Simulation summary

Task: estimate the DFT-r2SCAN result for an Au-for-Hf substitution (Au_Hf) in rock salt HfC in Fm-3m, no. 225 (substituted fraction x = 1/16).
Answer: unit-cell edge length a 4.641 Å, mean distance between the dopant and its 6 nearest neighbours 2.384 Å and per-atom volume change ΔV/V_0 0.033 %

Task: estimate the r²SCAN+rVV10 result for a H-for-O substitution (H_O) (site 3 of 3) in Cr2Ta2O11 in R-3m, no. 166 (substituted fraction x = 1/22).
Answer: unit-cell edge length a 5.419 Å, lattice constant c 23.75 Å, mean dopant–nearest-neighbour distance 1.596 Å and per-atom volume change ΔV/V_0 -2.676 %